Relaxed structures from a DFT study of these cases:
- a Ga dangling bond (backed by three N) with added O near the interface of Al2O3 on Al0.25Ga0.75N(0001)
- a Ga dangling bond (backed by three N) near the interface of Al2O3 on Al0.25Ga0.75N(0001)

They can include metastable forms and reference structures, such as a clean host or a free molecule. Learned potentials proposed many of the starting structures, and made any amorphous part.

A periodic cell (Al71Ga56H3N75O80, charge -1), relaxed in HSE06:
285
Lattice="11.4785 0 0 -0.4415 11.47 0 -0.3357 -0.4538 23.5157" pbc="T T T"
N 3.492 0.884 0.019
N 8.723 2.393 0.147
N 5.574 3.176 0.05
N 2.526 3.997 0.116
N 10.947 4.791 0.111
N 7.841 5.492 0.072
N 0.798 10.089 0.063
N 0.355 1.681 0.2
N 4.706 6.288 0.206
N 6.918 8.59 0.184
N 6.532 0.161 0.317
N 1.731 7.081 0.28
N 10.038 7.84 0.319
N 3.942 9.325 0.255
N 9.113 10.918 0.32
Al 5.172 1.458 0.729
Ga 2.182 2.178 0.72
Ga 10.472 3.004 0.746
Ga 7.346 3.715 0.68
Ga 4.317 4.462 0.763
Ga 1.218 5.252 0.798
Ga 9.568 5.997 0.802
Ga 6.535 6.761 0.777
Al 3.483 7.572 0.847
Ga 0.35 8.352 0.849
Ga 2.563 10.623 0.756
Ga 10.953 11.339 0.803
Al 8.281 0.715 0.874
Ga 8.664 9.091 0.891
Al 5.661 9.834 0.858
N 5.165 1.396 2.673
N 2.148 2.174 2.697
N 10.51 2.974 2.701
N 7.392 3.73 2.684
N 4.308 4.496 2.724
N 6.515 6.805 2.733
N 3.391 7.566 2.733
N 5.654 9.896 2.745
N 2.545 10.674 2.719
N 10.942 11.375 2.746
N 8.235 0.686 2.754
N 1.234 5.308 2.752
N 9.607 6.02 2.759
N 0.386 8.313 2.791
N 8.719 9.095 2.809
Al 6.497 0.188 3.336
Al 3.437 0.936 3.335
Ga 8.729 2.48 3.348
Ga 5.632 3.199 3.314
Ga 2.542 3.981 3.341
Ga 7.826 5.509 3.35
Ga 4.746 6.289 3.349
Ga 3.862 9.373 3.346
Ga 0.359 1.702 3.35
Ga 10.943 4.753 3.374
Al 1.674 7.051 3.371
Ga 10.062 7.813 3.38
Ga 6.947 8.585 3.402
Ga 0.802 10.123 3.396
Ga 9.157 10.895 3.39
N 6.517 0.191 5.237
N 3.4 0.908 5.252
N 0.307 1.731 5.306
N 8.778 2.487 5.305
N 5.636 3.224 5.27
N 2.537 3.987 5.292
N 10.922 4.719 5.331
N 7.806 5.559 5.301
N 4.788 6.327 5.305
N 1.659 7.049 5.269
N 10.029 7.853 5.33
N 3.834 9.4 5.297
N 0.819 10.141 5.341
N 9.166 10.852 5.341
N 6.984 8.577 5.352
Ga 8.281 0.694 5.928
Ga 5.171 1.441 5.902
Ga 2.091 2.203 5.944
Al 10.5 2.971 5.939
Ga 7.407 3.747 5.904
Ga 4.314 4.517 5.887
Ga 1.217 5.266 5.945
Ga 9.6 6.039 5.917
Al 6.525 6.82 5.903
Ga 3.423 7.595 5.914
Ga 0.343 8.341 5.938
Al 8.729 9.102 5.933
Ga 5.627 9.883 5.916
Al 2.546 10.645 5.927
Ga 11.381 -0.069 5.966
N 10.499 2.926 7.841
N 7.427 3.725 7.845
N 4.265 4.513 7.824
N 6.528 6.83 7.786
N 8.749 9.126 7.828
N 2.562 10.626 7.826
N -0.066 -0.033 7.922
N 8.28 0.732 7.885
N 5.157 1.462 7.85
N 2.054 2.243 7.917
N 1.249 5.247 7.914
N 9.617 6.034 7.854
N 3.428 7.643 7.863
N 0.346 8.337 7.883
N 5.581 9.898 7.862
Ga 5.626 3.254 8.441
Ga 4.754 6.317 8.408
Ga 6.958 8.637 8.439
Ga 6.499 0.215 8.516
Ga 3.394 0.942 8.518
Al 0.323 1.71 8.546
Al 8.744 2.489 8.45
Al 2.565 3.988 8.473
Ga 10.905 4.736 8.502
Ga 7.836 5.542 8.455
Ga 1.675 7.072 8.508
Ga 10.054 7.817 8.505
Al 3.852 9.399 8.473
Ga 0.804 10.117 8.546
Ga 9.185 10.914 8.52
N 8.774 2.547 10.309
N 4.764 6.301 10.323
N 5.597 3.293 10.368
N 2.639 4 10.375
N 7.809 5.572 10.387
N 10.059 7.795 10.447
N 6.936 8.72 10.369
N 3.851 9.436 10.369
N 6.462 0.228 10.479
N 3.367 0.914 10.483
N 0.298 1.702 10.486
N 10.881 4.727 10.461
N 1.69 7.053 10.478
N 0.844 10.073 10.509
N 9.194 10.923 10.473
Ga 1.23 5.222 10.895
Ga 6.505 6.882 10.948
Ga 5.126 1.542 11.048
Ga 7.397 3.762 10.952
Al 4.368 4.58 10.972
Ga 3.493 7.614 10.976
Ga 8.739 9.138 11.013
Al 5.598 9.926 10.991
Ga 8.278 0.773 11.053
Ga 2.076 2.251 11.07
Al 10.451 2.959 11.063
Ga 9.537 6.031 11.143
Al 2.551 10.627 11.121
Ga -0.074 -0.15 11.208
Ga 0.336 8.282 11.151
O 4.666 4.775 12.728
O 1.178 5.015 12.723
O 6.612 7.34 12.713
O 5.343 9.878 12.728
O 8.364 1.129 12.775
O 7.283 3.582 12.775
O 3.867 7.476 12.776
O 9.069 8.975 12.831
O 4.729 2.048 12.854
O 10.46 3.014 12.856
O 2.61 10.805 12.92
O 1.879 2.442 12.984
O 9.033 6.145 12.963
O -0.22 10.726 12.996
O 0.234 7.892 13.052
Al 5.684 3.432 13.605
Al 8.172 7.643 13.555
Al 8.702 2.625 13.673
Al 0.503 3.574 13.67
Al 5.33 8.258 13.691
Al 3.953 6.025 13.802
Al 0.819 6.382 13.786
Al 4.187 10.699 13.825
Al 10.569 9.216 13.949
Al 3.32 2.189 13.99
Al 1.133 11.185 14.208
O -0.364 5.339 14.594
Al 9.313 5.636 14.716
O 2.382 6.195 14.669
O 5.507 0.375 14.833
O 4.109 3.588 14.835
O 6.967 8.52 14.751
O 8.984 3.905 14.927
O 5.099 6.746 14.901
O 4.245 9.274 14.862
O 3.053 0.736 15.022
O 9.597 7.57 14.977
O 0.412 0.811 15.08
O 8.733 1.395 15.118
O 6.612 2.876 15.07
O 0.758 9.675 15.143
O 9.467 10.175 15.152
Al 10.167 0.417 15.414
O 0.859 3.344 15.411
Al 7.016 1.07 15.456
O 7.526 5.813 15.494
Al 7.991 9.495 15.852
Al 6.514 7.186 15.994
Al 7.533 4.075 16.102
Al -0.128 4.711 16.32
Al 4.492 0.74 16.355
Al 2.336 6.333 16.439
O 7.174 10.892 16.443
Al 0.595 1.904 16.582
Al 4.362 3.862 16.572
Al 4.03 9.007 16.55
O 2.504 8.087 16.748
O 9.74 5.638 16.805
Al 0.991 9.113 16.781
O 0.729 6.098 16.905
Al 9.652 7.424 16.879
O 10.477 1.088 17.002
O 7.987 8.107 16.974
O 6.122 1.301 17.055
O 3.816 2.272 17.128
O 5.942 4.409 17.21
O 5.304 7.914 17.213
O 3.274 5.11 17.299
O 10.813 8.742 17.296
O 3.93 10.636 17.301
O -0.219 3.367 17.541
O 8.5 3.648 17.624
Al 7.14 0.244 17.927
Al 9.613 2.321 17.926
O 1.557 1.334 18.056
O 1.563 9.796 18.379
Al 9.08 5.189 18.525
O 8.468 1.066 18.637
Al 3.244 2.216 18.799
O 9.732 7.081 18.846
Al 5.064 7.564 18.935
Al 5.893 4.524 19.016
Al 10.281 9.175 18.967
Al 1.523 -0.102 19.134
O 5.89 10.678 19.108
O 2.097 3.585 19.226
Al 2.932 5.204 19.239
O 8.686 9.986 19.202
Al 4.078 10.547 19.212
O -0.624 10.885 19.238
Al 0.262 3.334 19.332
O 4.657 5.902 19.309
O 3.738 8.709 19.272
O 1.689 6.544 19.363
Al 9.845 0.369 19.538
O 3.417 0.512 19.493
O 10.522 2.057 19.506
O 4.781 3.19 19.529
O 10.64 4.813 19.492
Al 1.939 8.345 19.528
O 7.531 5.077 19.561
Al -0.188 6.544 19.673
Al 7.11 9.58 19.716
O 6.484 7.993 19.809
O 0.114 8.399 19.955
O 1.595 -0.355 21.037
O 6.704 1.994 21.229
O 0.539 3.506 21.223
O 3.043 5.029 21.177
O 3.983 10.51 21.204
O 9.273 0.506 21.276
O 2.039 8.573 21.348
O 3.406 2.196 21.437
Al 5.217 2.854 21.4
O 5.789 4.669 21.438
O 10.805 6.266 21.447
Al 3.196 0.366 21.547
O 8.924 3.753 21.481
Al 7.583 5.028 21.499
O 7.238 9.651 21.489
O 8.009 6.824 21.601
O 4.816 7.545 21.607
O 10.021 9.178 21.627
Al 0.467 9.507 21.623
Al 2.234 3.545 21.742
Al 10.583 4.448 21.701
Al 8.326 2.021 21.759
Al 6.617 7.976 21.75
Al 4.465 5.8 21.851
Al 3.662 8.907 21.902
Al 9.623 7.441 22.005
Al 8.744 10.379 22.014
H 0.015 1.207 22.696
H 6.22 -0.311 22.809
H 1.367 6.652 22.777
